Simulation summary

At the GGA-PBEsol level, randomly placed Sb atoms on Ir sites in Ir in Fm-3m (12.0 per 100 lattice sites) shows a shortest distance from Sb to the nearest Sb of 2.86 Å, a shortest distance from Sb to the nearest Ir of 2.60 Å and a shortest distance from Ir to the nearest Ir of 2.61 Å.